{"compound": "hP12-WB2", "system": "Ir incorporated on the W sublattice, on 1 of 16 sublattice sites", "method": "r2SCAN+SOC", "substitution energy E_sub [eV]": 1.7}
{"compound": "rock-salt NbC", "space_group": "Fm-3m", "system": "Se substituting for C, 1 in 16", "method": "PET-MAD-S 1.6 (machine-learned potential)", "substitution energy E_sub [eV]": 1.8}
{"compound": "half-Heusler IrHfSb", "system": "Y incorporated on the Hf sublattice, on 1 of 16 sublattice sites", "method": "HSE06", "remark": "doubtful: it includes the strain energy of another functional's geometry", "substitution energy E_sub [eV]": 0.5}
{"compound": "Al7Co", "space_group": "P2/m, No. 10", "system": "Cu incorporated on the Al sublattice (site 2 of 5), on 1 of 28 sublattice sites", "method": "revTPSS", "remark": "doubtful: it includes the strain energy of another functional's geometry", "substitution energy E_sub [eV]": -0.2}
{"compound": "Pt9V2Ti", "space_group": "P4/mmm, No. 123", "system": "Sn incorporated on the vanadium sublattice, on 1 of 8 sublattice sites", "method": "PBEsol", "substitution energy E_sub [eV]": 0.2}
{"compound": "Hf4NiSi", "space_group": "I422", "system": "Pt substituting for Ni, 1 in 4", "method": "r2SCAN+rVV10", "substitution energy E_sub [eV]": -1.3}
{"compound": "Sn3Ge4", "space_group": "R-3m, No. 166", "system": "As incorporated on the Ge sublattice (site 2 of 4), on 1 of 24 sublattice sites", "method": "r2SCAN+D3(BJ)-ATM", "substitution energy E_sub [eV]": 0.3}
{"compound": "beta-Al2TiO5", "space_group": "Cmcm", "system": "Zr substituting for Ti, 1 in 6", "method": "WC", "remark": "doubtful: it includes the strain energy of another functional's geometry", "substitution energy E_sub [eV]": -0.3}
{"compound": "W7Ti", "space_group": "Im-3m, No. 229", "system": "Hf incorporated on the Ti sublattice, on 1 of 4 sublattice sites", "method": "MS-B86bl", "remark": "doubtful: it includes the strain energy of another functional's geometry", "substitution energy E_sub [eV]": 0.6}
{"compound": "BiPtSe", "space_group": "P213, No. 198", "system": "Sb incorporated on the Bi sublattice, on 1 of 8 sublattice sites", "method": "PET-OMAD-S (machine-learned potential)", "substitution energy E_sub [eV]": -0.2}
{"compound": "Nb3LiO8", "space_group": "P21/m, No. 11", "system": "Cd incorporated on the Li sublattice, on 1 of 4 sublattice sites", "method": "PBEsol", "remark": "doubtful: it relaxed to a cell whose proportions differ from the given one's by over 8%", "substitution energy E_sub [eV]": 3.3}
{"compound": "GaRbFr2F6", "space_group": "Fm-3m, No. 225", "system": "Al incorporated on the Ga sublattice, on 1 of 4 sublattice sites", "method": "PET-MAD-S 1.6 (machine-learned potential)", "substitution energy E_sub [eV]": -3.6}